Computed values

r²SCAN gives LiO₂ (lithium superoxide) (#71) a spectral position of the reflectivity minimum of 630 nm and a reflectivity at the dip wavelength of 26 %. r²SCAN gives Y2Ag3SnSe6 (C2/m) a spectral position of the reflectivity minimum of 690 nm and a reflectivity at the dip wavelength of 25 %. r²SCAN predicts that SrLaGa2 (P21/m) has a spectral position of the reflectivity minimum of 650 nm and a reflectivity at the dip wavelength of 45 %. r²SCAN gives ScPdPt (#194) a spectral position of the reflectivity minimum of 560 nm and a reflectivity at the dip wavelength of 44 %. r²SCAN predicts that Ba₂Mg₃Ag₂ (#12) has a spectral position of the reflectivity minimum of 560 nm and a reflectivity at the dip wavelength of 64 %. r²SCAN predicts that NbRhPdAu (#119) has a spectral position of the reflectivity minimum of 530 nm and a reflectivity at the dip wavelength of 53 %. r²SCAN predicts that La₃Zn₂Al (#164) has a spectral position of the reflectivity minimum of 620 nm and a reflectivity at the dip wavelength of 58 %. r²SCAN predicts that Mg₃Rh₃Sb (#166) has a spectral position of the reflectivity minimum of 700 nm and a reflectivity at the dip wavelength of 54 %. r²SCAN predicts that ScTiCu₄ZnGa (#123) has a spectral position of the reflectivity minimum of 500 nm and a reflectivity at the dip wavelength of 38 %. r²SCAN gives ScHf₃Rh₄ (#47) a spectral position of the reflectivity minimum of 490 nm and a reflectivity at the dip wavelength of 31 %. r²SCAN predicts that La₂P₃ (#166) has a spectral position of the reflectivity minimum of 440 nm and a reflectivity at the dip wavelength of 42 %. r²SCAN gives BaAu₃Sn (#107) a spectral position of the reflectivity minimum of 470 nm and a reflectivity at the dip wavelength of 49 %. r²SCAN predicts that Chevrel phase LiMo₆Se₈ (#148) has a spectral position of the reflectivity minimum of 470 nm and a reflectivity at the dip wavelength of 35 %. r²SCAN predicts that Y₂Pt₄SnSi₃ (#115) has a spectral position of the reflectivity minimum of 700 nm and a reflectivity at the dip wavelength of 45 %. r²SCAN gives La₃Rh₂Zn₂Si₄ (#71) a spectral position of the reflectivity minimum of 670 nm and a reflectivity at the dip wavelength of 47 %. r²SCAN predicts that C15 NdPt₂ has a spectral position of the reflectivity minimum of 740 nm and a reflectivity at the dip wavelength of 55 %. r²SCAN predicts that MgRh₂Zn (#123) has a spectral position of the reflectivity minimum of 560 nm and a reflectivity at the dip wavelength of 47 %. r²SCAN predicts that CaRhSb (#62) has a spectral position of the reflectivity minimum of 550 nm and a reflectivity at the dip wavelength of 32 %. r²SCAN predicts that Ca₃Ga₄Al₇ (#12) has a spectral position of the reflectivity minimum of 660 nm and a reflectivity at the dip wavelength of 61 %. r²SCAN gives Rh₅Ir (#38) a spectral position of the reflectivity minimum of 460 nm and a reflectivity at the dip wavelength of 72 %. r²SCAN gives Hf₂Ni₂Sn (#65) a spectral position of the reflectivity minimum of 630 nm and a reflectivity at the dip wavelength of 44 %. r²SCAN gives CaMgCu₂Ga₂ (#164) a spectral position of the reflectivity minimum of 540 nm and a reflectivity at the dip wavelength of 45 %. r²SCAN predicts that SrLaGaGe (Amm2) has a spectral position of the reflectivity minimum of 660 nm and a reflectivity at the dip wavelength of 43 %. r²SCAN predicts that Mg₂Au₃Bi (#123) has a spectral position of the reflectivity minimum of 550 nm and a reflectivity at the dip wavelength of 66 %.